First-principles data

CaAu3Sn2 (space group C2/m) | DFT-r2SCAN | elastic constant (C44) 14.5 GPa | elastic constant (C55) 11.9 GPa | elastic constant (C66) 13.4 GPa | elastic constant (C15) 3.0 GPa | elastic constant (C25) -5.6 GPa | elastic constant (C35) 8.5 GPa
orthorhombic La5Rh4 (space group Pnma) | DFT-r2SCAN | elastic constant (C44) 18.2 GPa | elastic constant (C55) 14.8 GPa | elastic constant (C66) 15.2 GPa